DFT results

Q: What does MACE-MPA-0 (machine-learned potential) give for MoGe2 [No. 180]?
A: The highest zone-centre vibration of the computed cell is 229.2 cm⁻¹.

Q: What does hybrid DFT (HSE06) give for CdHgZn2Te2Se2 [P2]?
A: The highest zone-centre vibration of the computed cell is 186.4 cm⁻¹ and the energy of mixing from CdHgZn2Se4 and CdHgZn2Te4 in the P-42m structure is 17.17 meV/atom.

Task: estimate the DFT (r2SCAN) result for GePb2SiC3Sn [No. 1].
Answer: highest zone-centre vibration of the computed cell 715.9 cm⁻¹ and energy of mixing from GeSi3C3Sn and GePb3C3Sn in the Cm structure -6.438 meV/atom

Q: What does PET-OMat-S (machine-learned potential) give for Li3RhO4 [No. 65] (+2% biaxial strain parallel to (010), zero out-of-plane strain)?
A: The highest zone-centre vibration of the computed cell is 619.5 cm⁻¹, the energy relative to the unstrained cell is 4.443 meV/atom and the mean in-plane stress, positive in tension is 3.803 GPa.

Q: What does DFT (r2SCAN) give for CaFeOS [No. 4] (biaxially strained by +2.4% in the (100) plane)?
A: The highest zone-centre vibration of the computed cell is 570.8 cm⁻¹, the largest spin moment on one atom is 3.195 μB, the energy relative to the unstrained cell is 8.365 meV/atom and the mean in-plane stress, positive in tension is 3.141 GPa.

Q: What does DFT-PBEsol give for AlGa3O6 [No. 7]?
A: The highest zone-centre vibration of the computed cell is 727.9 cm⁻¹ and the energy of mixing from Ga2O3 and Al2O3 in the Pbcn structure is 2.630 meV/atom.

Q: What does SevenNet-0 (machine-learned potential) give for CrCo2Ga [I4/mmm]?
A: The highest zone-centre vibration of the computed cell is 216.7 cm⁻¹.

Task: estimate the hybrid DFT (HSE06) result for Ag2Al2SeS3 [No. 5].
Answer: highest zone-centre vibration of the computed cell 437.0 cm⁻¹ and energy of mixing from AgAlSe2 and AgAlS2 in the I-42d structure 3.742 meV/atom

Task: estimate the HSE06+D3 result for HfCl2I2 [No. 13].
Answer: highest zone-centre vibration of the computed cell 295.1 cm⁻¹

Q: What does LDA+U give for MnZnTe2 [No. 115]?
A: The highest zone-centre vibration of the computed cell is 224.8 cm⁻¹ and the largest spin moment on one atom is 4.455 μB.

Task: estimate the hybrid DFT (HSE06) result for ScSb3Ga4O12 [P2].
Answer: highest zone-centre vibration of the computed cell 796.6 cm⁻¹

Task: estimate the DFT-PBEsol result for Si2S3O [No. 5].
Answer: highest zone-centre vibration of the computed cell 929.3 cm⁻¹ and energy of mixing from SiS2 and SiO2 in the I-42d structure 66.61 meV/atom

Q: What does DFT (r2SCAN) give for Fe5Ge [No. 12] (remark: doubtful)?
A: The highest zone-centre vibration of the computed cell is 299.5 cm⁻¹.

Q: What does DFT-PBEsol give for wurtzite GaN [No. 186]?
A: The highest zone-centre vibration of the computed cell is 679.5 cm⁻¹.

Task: estimate the DFT (r2SCAN) result for BaMnSO [No. 11] (biaxially strained by +1% in the (010) plane).
Answer: highest zone-centre vibration of the computed cell 633.3 cm⁻¹, largest spin moment on one atom 3.889 μB, energy relative to the unstrained cell 1.823 meV/atom and mean in-plane stress, positive in tension 1.417 GPa

Task: estimate the DFT-PBEsol result for alpha-NaAlO2.
Answer: highest zone-centre vibration of the computed cell 664.0 cm⁻¹

Q: What does DFT (r2SCAN) give for Cs2Ca2Br5Cl [No. 38]?
A: The highest zone-centre vibration of the computed cell is 253.3 cm⁻¹ and the energy of mixing from CsCaCl3 and CsCaBr3 in the P4/mbm structure is 0.278 meV/atom.

Q: What does DFT (r2SCAN) give for Ti3SnO8 [No. 21]?
A: The highest zone-centre vibration of the computed cell is 817.8 cm⁻¹ and the energy of mixing from TiO2 and SnO2 in the I41/amd structure is 20.76 meV/atom.

Q: What does HSE06+D3(BJ) give for La2TeSeCl2 [Pmm2]?
A: The highest zone-centre vibration of the computed cell is 220.3 cm⁻¹.

Q: What does DFT-PBEsol give for Ti3GeO8 [No. 47]?
A: The highest zone-centre vibration of the computed cell is 806.5 cm⁻¹.

Q: What does hybrid DFT (HSE06) give for Rb2ICl [No. 38]?
A: The highest zone-centre vibration of the computed cell is 108.3 cm⁻¹ and the energy of mixing from RbI and RbCl in the P63/mmc structure is 22.72 meV/atom.

Q: What does DFT (r2SCAN) give for InGaSbP [No. 8]?
A: The highest zone-centre vibration of the computed cell is 340.7 cm⁻¹ and the energy of mixing from InGaP2 and InGaSb2 in the Cm structure is 49.40 meV/atom.

Task: estimate the DFT (r2SCAN) result for Ca3Zn2P4 [C2/m].
Answer: highest zone-centre vibration of the computed cell 429.3 cm⁻¹

Task: estimate the DFT (r2SCAN) result for YO2 [Amm2].
Answer: highest zone-centre vibration of the computed cell 838.8 cm⁻¹